Simulation summary

compound  space group  system  method  remark  result
amorphous In-Zn-O with In:Zn = 5:1  -  O atom (neighbours Zn at 1.99 Å (which has 4 O), In at 2.04 Å (4 O), In at 2.19 Å (6 O), In at 2.35 Å (6 O); 3.23 Å from the defect) at an O vacancy holding one H (charge +1; as H on metal; the missing O was bonded to 3 In and 1 Zn; nearest metals In at 2.0 Å, Zn at 2.5 Å, In at 2.6 Å, In at 2.8 Å and In at 3.0 Å)  r2SCAN  such values missed their lab check; a learned potential made the glass  quadrupole coupling C_Q of ¹⁷O -3.09 MHz; field-gradient asymmetry η 0.85
ilmenite SrGeO$_3$  -  stress-free  LDA  not checked against measurements; the ilmenite-type cell's phonons weren't tested  energy relative to the perovskite phase 448.2 meV per formula unit
amorphous indium gallium zinc oxide with an atomic ratio of In:Ga:Zn = 1:2:1  -  O atom (bonded to 1 In, 1 Ga and 1 Zn; 2.57 Å from the defect) at an O vacancy holding two H (charge 0; as two H on metals; the missing O was bonded to 1 In, 2 Ga and 1 Zn; nearest metals Ga at 1.8 Å, Ga at 2.1 Å, In at 2.1 Å, Zn at 2.6 Å and Zn at 3.6 Å)  r2SCAN  such values missed their lab check; a learned potential made the glass  quadrupole coupling C_Q of ¹⁷O 4.62 MHz; field-gradient asymmetry η 0.34
an isolated pair of neutral Fe and Hf atoms  -  lowest electronic state found, classical scattering by the repulsive part of the potential, by centre-of-mass energy  scalar-relativistic LDA  not checked against measurements  momentum-transfer cross section (at 100 eV) 3.72 Å²; momentum-transfer cross section (at 300 eV) 2.52 Å²; momentum-transfer cross section (at 1000 eV) 1.50 Å²; momentum-transfer cross section (at 3000 eV) 0.835 Å²
Cu(111) + 27.3 F/nm² (adsorbed on the bare surface)  -  0.66 nm² cell  r2SCAN+rVV10  a rebuilt layer, which a real surface needn't reach  mean Bader charge (added F bonded to 3 Cu) -0.72 e; mean F-Cu bond length (added F bonded to 3 Cu) 2.031 Å
HfSiO4  I41/amd  interstitial H next to interstitial H, charge -1, spin 1/2, about C2 symmetry, nucleus: Hf with 8 O at 2.11 to 2.31 Å, 3.1 Å from the atom with the most spin, mean of 2 alike  r2SCAN on HSE06 geometries  this charge is never the stable one; the isotropic part lacks core polarization  isotropic ¹⁷⁷Hf hyperfine coupling a 6.87 MHz; axial ¹⁷⁷Hf hyperfine coupling b (A∥ = a + 2b) 0.28 MHz
clean C54-TiSi$_2$(001)  -  C atom (in C4H10Ga; bonded to 3 H and C; one of 2 alike) of reacted GaEt3 (split into C4H10Ga (on Si and Ti) and C2H5 (on Si and Ti)), coverage 0.64 per nm²  r2SCAN ΔSCF on r2SCAN+rVV10 geometries  its lab check passed, but had no case like this; the thin slab distorts; the surface is metastable, as it has a lower form; other products may be lower  core-level C 1s binding energy (from the Fermi level, calibrated to one measured line) 285.29 eV
free-standing (011) slab of polar orthorhombic (Pca21) HfO$_2$ with 4 cation layers  -  polar axis c, with 1 × (OH⁻ added on the positive face and H⁺ added on the negative face) per 37 Å² cell  HSE06 on r2SCAN+rVV10 geometries  not checked against measurements  surface energy (mean of both faces, relative to the crystal and free H2O at 0 K) 1.0 J/m²; energy relative to the bulk monoclinic (P21/c) phase and free H2O at 0 K 663.4 meV per cation; energy of the crystal that it was cut from relative to the bulk monoclinic (P21/c) phase 72.4 meV per cation; energy change from the bare film (per pair of charges put on the faces, taking up H2O, negative if favorable) -3.210 eV
AuAl  P2$_1$/m  Al vacancy, the 2e Al site whose nearest neighbor is Au at 2.59 Å, cell with β = 92°  LAK + defect scattering theory  not checked against measurements  residual resistivity in the dilute limit (averaged over directions) 12.9 μΩ cm per at.%
amorphous Si3N4 with 4.3 NH2 and 4.3 NH per nm²  -  bis(ethylcyclopentadienyl)ruthenium adsorbed on a full inhibitor layer of butyltrihydroxysilane (bound by Si(nBu)(OH)3 + NH2* → SiC4H11O3* + NH3; 3.4 per nm²), 1.16 nm² cell, gas at 10 Pa  transition-state theory on rev-vdW-DF2//r2SCAN+rVV10  not checked against measurements; one patch of a glass that a learned potential made; the slab has a lower form; with estimated vibrations  log10 of the equilibrium fractional coverage by the intact molecule, ignoring reactions (250 °C) -6.9
amorphous In-Ga-Zn oxide (In:Ga:Zn = 2:1:1)  -  O atom (bonded to 2 In and 1 Ga; 3.34 Å from the defect) at an O vacancy (charge 0; the missing O was bonded to 2 In and 1 Ga; nearest metals In at 1.6 Å, In at 1.8 Å, In at 2.7 Å, Ga at 2.8 Å and Ga at 3.4 Å)  r2SCAN  such values missed their lab check; a learned potential made the glass  quadrupole coupling C_Q of ¹⁷O 6.01 MHz; field-gradient asymmetry η 0.51
BCl$_2$* dissociation to BCl* + Cl* at the (110) surface of molybdenum  -  -  r2SCAN+rVV10//rev-vdW-DF2  the same calculation in rev-vdW-DF2 missed its lab check  activation barrier from the adsorbed reactant 0.06 eV
amorphous TiO$_2$ surface bearing 4.1 OH groups per nm²  -  bis(ethylcyclopentadienyl)ruthenium adsorbed on a full inhibitor layer of (dimethylamino)trimethylsilane (bound by SiMe3(NMe2) + H* → SiC3H9* + C2H7N; 3.4 per nm²), 1.46 nm² cell, gas at 10 Pa  transition-state theory on ωB97M-V//r2SCAN+rVV10  not checked against measurements; one patch of a glass that a learned potential made; with estimated vibrations  log10 of the equilibrium fractional coverage by the intact molecule, ignoring reactions (250 °C) -6.9
orthorhombic antipolar ZrO$_2$ (space group No. 61, Pbca) containing cadmium on 6.25% of its cation sites and charge-balancing oxygen vacancies on 3.12% of its O sites  -  stress-free, one quasi-random Zr30Cd2O62 cell  PBEsol  not checked against measurements  shortest edge of the pseudocubic cell 5.017 Å; middle edge of the pseudocubic cell 5.108 Å; longest edge of the pseudocubic cell 5.257 Å
InGaZnO$_4$  P2/m  Li dopant on a Zn site, Ga and Zn ordered in rows, charge +1, spin 1, about C1 symmetry, nucleus: O with 1 Ga at 1.91 Å, 1 Li at 1.97 Å and 1 Zn at 2.03 Å, with the most spin, mean of 2 alike  HSE06  -  isotropic ¹⁷O hyperfine coupling a -25.7 MHz; axial ¹⁷O hyperfine coupling b (A∥ = a + 2b) -62.2 MHz; quadrupole coupling eQVzz/h of ¹⁷O -13.0 MHz; field-gradient asymmetry η 0.39; net spin on the atom (in its Voronoi cell) 0.817 electrons; net s spin on the atom (in its PAW sphere) 0.012 electrons
NbC  Fm-3m  vacancy-mediated migration of Ru, on Nb's site, paired with a vacancy of Nb  PBEsol on r2SCAN geometries  not checked against measurements; the ideal crystal is unstable in this method; activation energies built on it missed their lab check  migration barrier (in all three dimensions) 4.55 eV; top of the highest hop in which the guest moves (above the lowest guest-vacancy pair) 3.03 eV